Simulation summary

Si(100)-p(2×2) (clean, buckled dimers), N atom (in C2H6N; bonded to 2 C, and to Si of the surface) of the adsorbed product of the step HfCp(NMe2)3 → Hf(C5H5)(NMe2)2* + NMe2*, θ = 0.85 nm⁻²
functional: r2SCAN ΔSCF on r2SCAN+rVV10 geometries
remark: not checked against measurements; the product may have lower forms
N 1s core-level shift (CLS) vs. N bonded to 2 C and Hf in gas-phase CpHf(NMe2)3, averaged over 3 such atoms: 0.25 eV
ground-state (initial-state) contribution to the N 1s binding-energy shift relative to N bonded to 2 C and Hf in gaseous HfCp(NMe2)3, averaged over 3 such atoms: 1.65 eV
final-state (screening) part of the N 1s shift relative to N bonded to 2 C and Hf in gaseous HfCp(NMe2)3, a mean over 3 such atoms: -1.40 eV

bare Mo(110), N atom (in C10H24N3W; bonded to C and W, and to 2 Mo of the surface) of reacted W(NtBu)2(NMe2)2 (split into C10H24N3W (on Mo) and C2H6N (on Mo)), coverage 0.65 per nm²
functional: PBEsol ΔSCF on r2SCAN+rVV10 geometries
remark: not checked against measurements; other products may be lower
core-level N 1s binding-energy shift (relative to N bonded to C and W in gaseous W(NtBu)2(NMe2)2, after adding the adsorbate-free surface's work function): 0.36 eV

hydroxylated monoclinic HfO2(001), with 7.6 bridging OH per nm², N atom (in C11H24N3Zr; bonded to H, 2 C and Zr; donating an H bond to O) of reacted ZrCp(NMe2)3 (turned into C11H24N3Zr (with H from the slab, on Hf and O)), coverage 0.95 per nm²
functional: r2SCAN ΔSCF on r2SCAN+rVV10 geometries
remark: not checked against measurements; other products may be lower
ΔBE N 1s vs. isolated ZrCp(NMe2)3 molecule (N bonded to 2 C and Zr, 3-atom average): 2.34 eV
initial-state part of the N 1s shift (relative to N bonded to 2 C and Zr in gaseous ZrCp(NMe2)3, a mean over 3 such atoms): 2.61 eV
final-state (screening) part of the N 1s shift (relative to N bonded to 2 C and Zr in gaseous ZrCp(NMe2)3, a mean over 3 such atoms): -0.27 eV

monoclinic ZrO2(001) hydroxylated to 7.5 bridged OH groups/nm², N atom (in C12H29N3Ta; bonded to 2 C and Ta) of the adsorbed product of the step O-H* + Ta(NtBu)(NEt2)3 → O-Ta(NtBu)(NEt2)2* + HNEt2, θ = 0.93 nm⁻²
functional: HSE06 ΔSCF on r2SCAN+rVV10 geometries
remark: not checked against measurements; the product may have lower forms
ΔEB(N 1s) w.r.t. N bonded to 2 C and Ta in gas-phase Ta(NtBu)(NEt2)3: -0.42 eV